First-principles data

compound & space group & system & method & remark & A_iso(¹⁷⁷Hf) [MHz] & axial hyperfine constant b of hafnium-177 with A∥ = a + 2b [MHz] \\
\hline
monoclinic HfO2 & - & Cu replacing Hf (Cu_Hf), charge 0, spin 1/2, about C1 symmetry, nucleus: Hf with 7 O at 2.04 to 2.24 Å, 2.09 Å from the atom with the most spin & r²SCAN on HSE06 geometries & hardly checked against measurements for such a metal; a lower, rearranged state exists; the isotropic part lacks core polarization & -20.4 & -0.69 \\
ZrHfO4 & #7 & O–O defect pair (O_i–O_i), polar orthorhombic phase, Hf and Zr in alternate (001) planes, charge -1, spin 1/2, about C1 symmetry, nucleus: Hf with 7 O at 2.06 to 2.24 Å, 2.06 Å from the atom with the most spin & HSE06 & this charge is never the stable one; the isotropic part lacks core polarization & -12.2 & -0.45 \\
HfSiO4 & I41/amd & N on O's site next to a vacancy of O, charge 0, spin 1/2, about Cs symmetry, nucleus: Hf with 6 O at 2.05 to 2.26 Å and 1 N at 2.11 Å, 3.05 Å from the atom with the most spin & r²SCAN on HSE06 geometries & this charge is never the stable one; the isotropic part lacks core polarization & -16.8 & 1.35 \\